| Formula | System | Theory | Remark | Result |
|---|---|---|---|---|
| an adlayer of NH2 on W(110) | 1.14 nm² cell | r2SCAN+rVV10//rev-vdW-DF2 | - | mean formation energy per adsorbate at 0.9 per nm², against NH3(g) and H2(g) -1.45 eV; mean formation energy per adsorbate at 3.5 per nm², against NH3(g) and H2(g) -1.46 eV; mean formation energy per adsorbate at 5.3 per nm², against NH3(g) and H2(g) -1.42 eV; mean formation energy per adsorbate at 7.0 per nm², against NH3(g) and H2(g) -1.42 eV; mean formation energy per adsorbate at 7.9 per nm², against NH3(g) and H2(g) -1.30 eV; mean formation energy per adsorbate at 8.8 per nm², against NH3(g) and H2(g) -1.20 eV |
| CN adsorbed on Cu(111) | surface cell area 0.9 nm² | RPBE//rev-vdW-DF2 | the surface itself rearranges | integral formation energy per adsorbate at 7.8 nm⁻² coverage, vs. CH4(g), NH3(g) and H2(g) 3.46 eV |
| adlayer of NiCp on Ni/Si-terminated NiSi(010) (axes b < a < c) | surface cell area 1.16 nm² | RPBE//rev-vdW-DF2 | not checked against measurements; a forced packing, past saturation | average formation energy per adsorbate at a coverage of 4.3 nm⁻², relative to bulk Ni and gas-phase CH4 and H2 6.83 eV |
| an adlayer of atomic Cl on Rh(111) | 1.01 nm² cell | optB88-vdW//rev-vdW-DF2 | - | E_form per adsorbate (mean, 1.0 nm⁻², Cl2(g) reference) -2.15 eV; E_form per adsorbate (mean, 3.0 nm⁻², Cl2(g) reference) -2.15 eV; E_form per adsorbate (mean, 4.0 nm⁻², Cl2(g) reference) -2.14 eV; E_form per adsorbate (mean, 6.0 nm⁻², Cl2(g) reference) -2.04 eV; E_form per adsorbate (mean, 7.0 nm⁻², Cl2(g) reference) -1.98 eV; E_form per adsorbate (mean, 7.9 nm⁻², Cl2(g) reference) -1.88 eV |
| overlayer of OH on the Si-terminated hexagonal MoSi2(10-11) surface | surface cell area 1.07 nm² | rev-vdW-DF2 | not checked against measurements; the surface itself rearranges | mean formation energy per adsorbate at 3.7 per nm², against H2O(g) and H2(g) -1.12 eV; mean formation energy per adsorbate at 7.5 per nm², against H2O(g) and H2(g) -1.05 eV; mean formation energy per adsorbate at 11.2 per nm², against H2O(g) and H2(g) -1.06 eV; mean formation energy per adsorbate at 13.1 per nm², against H2O(g) and H2(g) -1.04 eV; mean formation energy per adsorbate at 15.0 per nm², against H2O(g) and H2(g) -1.00 eV |
| atomic oxygen adsorbed as a layer on Ir(211) | surface cell area 1.09 nm² | optB88-vdW//rev-vdW-DF2 | the surface itself rearranges; a forced packing, past saturation | E_form per adsorbate (mean, 20.1 nm⁻², O2(g) reference) -1.11 eV |
| atomic aluminum adsorbed as a layer on Mo(111) | surface cell area 1.2 nm² | rev-vdW-DF2 | not checked against measurements; lies above a mixture of thinner and denser layers in rev-vdW-DF2 | mean energy of formation per adsorbate from Al(s) at 2.5 per nm² -1.36 eV |
| Br adlayer on the Si-terminated NbSi2(10-12) surface | surface cell area 1.53 nm² | r2SCAN+rVV10//rev-vdW-DF2 | not checked against measurements; the surface itself rearranges | E_form per adsorbate (mean, 6.5 nm⁻², Br2(g) reference) -2.04 eV; E_form per adsorbate (mean, 7.8 nm⁻², Br2(g) reference) -1.88 eV; E_form per adsorbate (mean, 9.1 nm⁻², Br2(g) reference) -1.71 eV |